Q: What does r²SCAN+D3(BJ) give for C4H16Cl4FeN2 (P21/c) (at 1.5 GPa)?
A: The lattice constant a is 7.492 Å, the b-axis lattice constant is 10.74 Å, the c is 14.93 Å, the crystal density is 1.776 g/cc, the mean nearest-neighbour distance is 1.279 Å and the minimum first-shell coordination distance d_min of Fe is 2.261 Å.

Task: estimate the DFT-PBEsol result for Al3Cr4Hf (P4/mmm) (on the lattice of TaCr4Al3).
Answer: mean nearest-neighbour distance 2.605 Å and average Hf-site bond length (14 nearest neighbors) 2.852 Å

Q: What does rVV10 give for C4H10 (P21/c) (-2.4% biaxial strain in the (001) plane) (remark: doubtful: two programs disagree under rVV10)?
A: The atomic volume is 7 Å3/atom.

Task: estimate the PBEsol+DMFT result for MgMn2O4 (Fd-3m) (on the lattice of MgNi2O4).
Answer: largest paramagnetic-state d-shell local moment at long times 3.849 μB and maximum instantaneous local moment of a d shell 3.929 μB

Task: estimate the DFT (LDA) result for Cu2SiSe4 (I-42m) (+2.4% biaxial strain in the (110) plane).
Answer: electronic density of states near the Fermi level (within about 0.2 eV) 0.807 states/eV per atom

Task: estimate the r²SCAN+rVV10 result for Rh5Co3 (P4/mmm).
Answer: net magnetic moment μ 1.2 Bohr magnetons per atom

Q: What does M06 give for NaAgCdSeS (P3m1) (+3% uniaxial strain along [1-100])?
A: The calculated Eg is 1.4 eV.

Task: estimate the AM05 result for NbCr3Al2C2 (P3m1).
Answer: electronic density of states near the Fermi level (within about 0.2 eV) 0.724 states/eV per atom

Task: estimate the DFT-r2SCAN result for vanadium dioxide (Cmcm) (+0.75% biaxial strain in the (001) plane) (remark: doubtful: the run may have ended in a false, metastable or unconverged electronic or spin state).
Answer: c 6.101 Å, crystal density 3.829 g/cc, mean nearest-neighbour distance 1.764 Å, minimum first-shell coordination distance d_min of V 1.677 Å, longest center-to-vertex distance in the V coordination polyhedron 2.029 Å and lattice strain perpendicular to the (001) planes -1.121 %
In experiments on unstrained VO2 (P21/c), the density is 4.65 g/cm³.

Task: estimate the DFT (LDA) result for Ge3SeTe2 (Pmmn) (+2% biaxial strain in the (100) plane, other dimensions held).
Answer: calculated Eg 0.4 eV

Q: What does N12 give for MnFeIn (Pnma)?
A: The electronic density of states near the Fermi level (within about 0.4 eV) is 0.777 states/eV per atom, the spin polarization near the Fermi level is -25.80 % and the maximum site-projected spin moment is 3.021 μB.

Q: What does WC give for TcRb3O4 (I-42m) (+1% uniaxial strain along [100]) (remark: doubtful)?
A: The hole eff. mass (directional harmonic avg.) is 5.958 m_e.

Q: What does DFT (LDA) give for Co2Pt2Ni3 (C2/m) (+2.4% uniaxial strain along [010], other dimensions held)?
A: The net magnetic moment μ is 0.9 Bohr magnetons per atom.

Q: What does SCAN give for BaMn2F6 (P-31m)?
A: The maximum site-projected spin moment is 4.618 μB.

Task: estimate the DFT-PBEsol result for HgSn2Mg2Te5 (Cm).
Answer: crystal density 6.617 g/cc, mean nearest-neighbour distance 2.982 Å, lattice constant a 13.62 Å, b-axis lattice constant 6.065 Å, c 9.622 Å and lattice parameter β (conventional cell) 134.8 degrees

Task: estimate the DFT-HSE06 result for Cd2HgS2Se (P3m1).
Answer: calculated minimum direct energy gap 0.964 eV

Q: What does MS0 give for In2CdCs4Cl12 (R-3m) (remark: doubtful)?
A: The hole eff. mass (directional harmonic avg.) is 1.959 m_e.

Q: What does PET-OMat-S+D3(BJ) (machine-learned potential) give for fcc Ar (Fm-3m) (+1.6% biaxial strain in the (111) plane, other dimensions held)?
A: The energy relative to the unstrained structure is 0.400 meV/atom and the mean in-plane stress (negative in compression) is 0.105 GPa.

Task: estimate the DFT-HSE06 result for Cu4RbCsCl4I2 (Pm).
Answer: average electron effective mass 0.37 m_e

Task: estimate the DFT-HSE06 result for Rb2CoF4 (I4/mmm) (-1% uniaxial strain along [110]).
Answer: net magnetic moment μ 0.4 Bohr magnetons per atom

Q: What does MS2 give for NbSi2C3 (P3m1) (at 3 GPa)?
A: The electronic density of states near the Fermi level (within about 0.4 eV) is 0.216 states/eV per atom.

Task: estimate the DFT-PBEsol result for Hg2Pb2SSe3 (P3m1) (remark: without LO-TO splitting).
Answer: highest-frequency Γ mode without LO–TO splitting 184 cm⁻¹

Task: estimate the DFT-PBEsol result for Sr2AlNbO6 (P4/mmm) (+2% uniaxial strain along [001], other dimensions held).
Answer: energy relative to the unstrained structure 3.867 meV/atom and uniaxial stress (tension positive) 5.165 GPa

Q: What does M06-SX give for Mn4Mg2Se4TeS (Cm)?
A: The hole eff. mass (directional harmonic avg.) is 0.396 m_e and the maximum site-projected spin moment is 4.559 μB.